Computed values

crystal	space group	case	theory	result
NaLiCa2Lu2Si2O8F4	Fdd2	-	PBE0	volume 12.5 Å³/atom
LiCdAlTe3	C222	-	r2SCAN+rVV10	formation energy -0.71 eV/atom
V14Mo14O76Te	#146	-	r2SCAN+rVV10	density 3.85 g/cm³; energy above competing phases 124 meV/atom; cohesive energy 5.70 eV/atom
CaLuSi2	#11	(10-1)-oriented surface	r²SCAN	work function 2.05 eV